First-principles data

Q: What does HSE06 give for C2Y3(11-20) (space group #166) (9.0 Å film)?
A: The work function is 2.55 eV.

Task: estimate the PBEsol result for AgLaZn2(100) (space group #62) (10.5 Å film).
Answer: work function 3.26 eV

Q: What does r²SCAN give for a (110) film of TiVCoAl (about 8 Å thick, with Zn for the outermost Al) (remark: doubtful)?
A: The work function is 4.37 eV.

Task: estimate the r²SCAN result for Al6NbTi5(001) (space group #71) (11.9 Å film).
Answer: work function 4.04 eV

Q: What does r²SCAN give for a (11-20) film of Fe3CoNi (about 7 Å thick, with Mn for the outermost Fe)?
A: The work function is 3.87 eV.

Task: estimate the LDA result for a (10-10)-cut slab of IrPt2 (about 12 Å thick ({211} on the underlying cubic axes), with Ni for the outermost Pt).
Answer: work function 5.03 eV

Task: estimate the HISS result for CoFe4Pt3(100) (space group #139) (5.6 Å film) (remark: doubtful: the cells may be in different spin or electronic states, so their differences needn't come from the stated change).
Answer: work function 4.59 eV

Q: What does r2SCAN+SOC give for AgAuIn(100) (space group #107) (10.7 Å film)?
A: The work function is 4.43 eV.

Task: estimate the PBEsol result for the (11-20) surface of pilsenite (Bi4Te3) (6.7 Å film).
Answer: work function 4.35 eV

Task: estimate the PBEsol result for MnMoV2(110) (space group #216) (10.4 Å film).
Answer: work function 4.74 eV

Task: estimate the HSEsol result for Fe5Si(101) (space group #123) (10.6 Å film).
Answer: work function 3.77 eV

Q: What does AM05 give for BiCoZr3(001) (space group #11) (13.9 Å film)?
A: The work function is 2.86 eV.

Q: What does HSE06 give for AuCa6Sb2(10-10) (space group #189) (7.1 Å film)?
A: The work function is 2.87 eV.

Q: What does PBEsol give for a (10-10)-cut slab of Ga4MgSr (about 12 Å thick (on the ordered crystal's own axes), with Pb for the outermost Ga)?
A: The work function is 4.01 eV.

Q: What does PBEsol give for Fe5O8(110) (space group #12) (9.5 Å film)?
A: The work function is 5.58 eV.

Q: What does r²SCAN give for the (110) surface of CoPtZn2 (space group Fm-3m) (6.2 Å film)?
A: The work function is 4.75 eV.

Q: What does PBEsol give for the (001) surface of MgAgF4 (space group P21/c) (13.5 Å film)?
A: The work function is 7.01 eV.

Q: What does HSE06 give for Au5InY4(110) (space group #123) (10.0 Å film)?
A: The work function is 3.37 eV.

Q: What does r2SCAN+rVV10 give for a sheet of ZrTe2 (space group P63mc) (3 layers) (remark: doubtful: the result may have an error that comes from the set-up or the analysis)?
A: The work function is 5.00 eV.

Task: estimate the PBEsol result for AuBiSn2(11-20) (space group #166) (8.5 Å film).
Answer: work function 4.23 eV

Task: estimate the HSE06 result for a (110)-cut slab of HfScZn2 (about 9 Å thick).
Answer: work function 4.06 eV

Q: What does GAM give for MgZn2Zr(110) (space group #225) (6.9 Å film)?
A: The work function is 4.28 eV.

Q: What does PBEsol give for CoGaZr2(010) (space group #11) (11.3 Å film)?
A: The work function is 3.95 eV.

Task: estimate the LDA result for a (111)-cut slab of AuGa2 (about 10 Å thick, with Sb for the outermost Ga).
Answer: work function 4.41 eV

Q: What does MS-B86bl give for the (11-20) surface of TaNiSi (space group R-3m) (5.8 Å film)?
A: The work function is 4.21 eV.

Task: estimate the HSE03 result for the (010) surface of Hf3Pt2PdZnIn2 (space group Amm2) (6.4 Å film).
Answer: work function 4.28 eV

Q: What does SOGGA give for NOZr3(0001) (space group #148) (15.6 Å film)?
A: The work function is 4.06 eV.

Q: What does HSEsol give for GePtSi2Zr2(100) (space group #31) (6.0 Å film)?
A: The work function is 4.24 eV.

Task: estimate the HISS result for Gd2Tl(11-20) (space group #194) (5.4 Å film).
Answer: work function 3.26 eV

Task: estimate the LDA result for a (001) film of CaGaAl2 (about 11 Å thick (on the ordered crystal's own axes), with In for the outermost Al).
Answer: work function 4.04 eV

Task: estimate the MS-PBEl result for a (010)-cut slab of Sc6Se5Si (about 12 Å thick ({110} on the underlying cubic axes), with Y for the outermost Sc).
Answer: work function 2.43 eV

Task: estimate the PBEsol result for Co3Ge3PdSi(010) (space group #8) (3.6 Å film) (remark: doubtful: this method may have relaxed the cell to another structure than the given one).
Answer: work function 4.74 eV